First-principles data

* N2TeZr2 (space group P-3m1): r²SCAN+rVV10 shear modulus 74 GPa, Young's modulus E 190 GPa
* LiMn4(PO4)3 (space group Pnma): r²SCAN+U shear modulus 37 GPa, Young's modulus E 96 GPa
* Cs2DyNdS2Se2 (space group Pm): r²SCAN+rVV10 shear modulus 25 GPa, Young's modulus E 63 GPa
* Ac3OTl (space group Pm-3m): r²SCAN+rVV10 shear modulus 31.5 GPa, Young's modulus E 80.5 GPa
* Co2RuO6 (space group R-3): r²SCAN+rVV10 shear modulus 48 GPa, Young's modulus E 120 GPa
* Os3Th4 (space group I-43d): r²SCAN shear modulus 21.4 GPa, Young's modulus E 60.1 GPa
* AlB2BiO6 (space group C2): r²SCAN+rVV10 shear modulus 26 GPa, Young's modulus E 62 GPa
* Mn4S5V (space group I4/m): r²SCAN+rVV10 shear modulus 51 GPa, Young's modulus E 128 GPa
* AuRuV2 (space group P4/nmm): r²SCAN shear modulus 77 GPa, Young's modulus E 202 GPa
* mercury(II) metavanadate (space group C2/m): r²SCAN+D4 shear modulus 34 GPa, Young's modulus E 88 GPa
* Hf3NiS6 (space group I41/amd): r²SCAN shear modulus 40 GPa, Young's modulus E 104 GPa
* KNb3O8 (space group Cmcm): r²SCAN shear modulus 25.7 GPa, Young's modulus E 68.4 GPa
* C2La2N8Sc5Zr3 (space group Cm): r²SCAN shear modulus 93 GPa, Young's modulus E 233 GPa
* AgAl2LiO8Zn4 (space group Pc): r²SCAN shear modulus 40 GPa, Young's modulus E 109 GPa
* lutetium sulfide (space group Pnma): r²SCAN+rVV10 shear modulus 50 GPa, Young's modulus E 128 GPa
* Ga7Se10 (space group R32): r²SCAN shear modulus 19 GPa, Young's modulus E 46 GPa
* Br2ClCsRb2 (space group I4/mmm): r²SCAN+rVV10 shear modulus 7 GPa, Young's modulus E 18 GPa
* AlPSb2Sr3 (space group Cmce): r²SCAN+rVV10 shear modulus 22 GPa, Young's modulus E 55 GPa
* As2Ba4Br (space group R-3m): r²SCAN+rVV10 shear modulus 6 GPa, Young's modulus E 16 GPa
* copper(II) chromate (space group Imma): r²SCAN+U shear modulus 26 GPa, Young's modulus E 69 GPa
* ErS3TlZn (space group R3m): r²SCAN+rVV10 shear modulus 30 GPa, Young's modulus E 77 GPa
* calcium carbide (space group R-3m): r²SCAN+rVV10 shear modulus 36 GPa, Young's modulus E 93 GPa
* Heusler GaNbRu2: r²SCAN shear modulus 124 GPa, Young's modulus E 319 GPa
* La5RhTe4 (space group C2/m): r²SCAN+rVV10 shear modulus 26 GPa, Young's modulus E 68 GPa